Simulation summary

compound & symmetry & case & method & remark & result \\
\hline
Ga3Al5P7As & R3m & +0.75% biaxial strain in the (0001) plane & HSE & - & volume 20.9 Å³/atom \\
trigonal Cr$_4$Se$_8$Zr & P-3m1 & biaxially strained by +2.25% in the (0001) plane & GGA-PBEsol & - & density of states within about 0.4 eV of the Fermi level 0.411 states/eV per atom; spin polarisation near the Fermi level 57.55 %; largest spin moment on one atom 2.799 μB; energy relative to the unstrained cell 7.060 meV/atom; mean in-plane stress, positive in tension 2.642 GPa \\
LuPd2Sb & Fm-3m & - & HSE & - & formation energy -1.07 eV/atom \\
Cd2SeTe & P3m1 & +3% shear strain between [0001] and [11-20] & RS-DDH & - & computed band gap 1.08 eV \\
tetragonal ordered Mg$_{0.25}$Cd$_{0.25}$Hg$_{0.5}$Se & P4mm & - & HSE & - & computed band gap 0.00 eV \\
monoclinic P$_3$W$_2$ & C2/m & - & mBEEF & doubtful: it includes the strain energy of another functional's geometry & formation energy -0.28 eV/atom \\
triclinic C$_{11}$H$_{24}$Cl$_6$Ga$_2$Te$_2$ & P-1 & - & HSE06+D3 & - & volume 13.3 Å³/atom \\
SnMg4O5 & I4/mmm & - & GGA-PBEsol & - & computed band gap 0.00 eV \\